DFT results

* an O vacancy holding two H in amorphous InGaZnO4 (cooled at 3 K/ps), mean over sites: HSE06 + transition-state theory with r2SCAN prefactors (remark: a learned potential made the glass; not checked against measurements; in r2SCAN it would probably ionise first at some sites) log10 of the lowest-barrier hop's rate per second (charge 0, from two H on metals to H2, at 100 °C) -2.6, log10 of the lowest-barrier hop's rate per second (charge 0, from two H on metals to H2, at 250 °C) 1.9, log10 of the lowest-barrier hop's rate per second (charge 0, from two H on metals to H2, at 400 °C) 4.5
* gas-phase protolysis WH2Cp2 + HCOOH → WH2(HCOO)Cp + CpH: transition-state theory with Eckart tunneling on ωB97M-V//ωB97X-D3(BJ) (remark: this method missed its lab check on rates) log10 of the reaction probability per collision (100 °C, high-pressure limit) -24.6, log10 of the reaction probability per collision (200 °C, high-pressure limit) -20.5, log10 of the reaction probability per collision (300 °C, high-pressure limit) -17.8, log10 of the reaction probability per collision (400 °C, high-pressure limit) -15.9
* hydroxylated (-111)-oriented monoclinic ZrO2 with 4.5 bridging OH nm⁻², plus 1.5 adsorbed HCl nm⁻², 1.33 nm² supercell: r2SCAN+rVV10 (remark: a rebuilt layer, which a real surface needn't reach; from a provisional projection) mean ICOHP of the intact back bonds to Zr before the modification (surface O bonded to 1 H of the added atoms) -2.55 eV, mean ICOHP of the intact back bonds to Zr after the modification (surface O bonded to 1 H of the added atoms) -2.81 eV
* HfO2-on-germanium system with (001) substrate orientation, O atom (bonded to 2 Hf at 1.97 to 2.03 Å with an angle of 111°; 1.2 Å into the amorphous HfO2 from the interface) in a stack: HSE06 ΔSCF (remark: atoms' shifts narrowly missed their lab check; one small model of the interface) core-level O 1s binding-energy shift (relative to the mean line inside the amorphous HfO2) -1.12 eV
* non-crystalline SiO2 with 4.1 OH nm⁻², on which O-H* + MoO2Br2 → O-MoO2Br* + HBr has taken place, reaction MoO2Br* + H2 → MoHO2* + HBr, 10 Pa gas pressure, 1.45 nm² cell: transition-state theory on rev-vdW-DF2//r2SCAN+rVV10 (remark: not checked against measurements; one patch of a glass that a learned potential made; the reference surface relaxed to a lower form; the slab has a lower form) Arrhenius activation energy of desorption of the gaseous product (250 °C) 0.24 eV, log10 of the rate constant of desorption of the gaseous product in s⁻¹ (250 °C) 12.8
* tetragonal (P42/nmc) ZrO2 with Gd on 6.25% of the cation sites and Nb on 6.25% of the cation sites, stress-free, one quasi-random Zr28Gd2Nb2O64 cell: r2SCAN+rVV10 effective coordination number of Gd 7.8, mean bond length of Gd 2.338 Å, effective coordination number of Zr 6.7, mean bond length of Zr 2.154 Å, effective coordination number of Nb 4.3, mean bond length of Nb 1.923 Å
* atomic phosphorus adsorbed on molybdenum (321): r2SCAN+rVV10//rev-vdW-DF2 (remark: the same calculation in rev-vdW-DF2 missed its lab check) formation energy (against PH3(g) and H2(g)) -2.86 eV
* bare Ru(0001) surface, reaction [C6H15O3Si]* + HfI4 → I* + [C6H15O3Si]HfI3* at a full inhibitor layer of trimethoxy(propyl)silane (bound by Si(nPr)(OMe)3 → SiC6H15O3* + ½ H2; 1.9 per nm²), surface cell area 1.57 nm²: r2SCAN+rVV10 (remark: not checked against measurements; the top may be a constrained point on the way into the layer) transition-state energy (relative to the separated reactants) -0.61 eV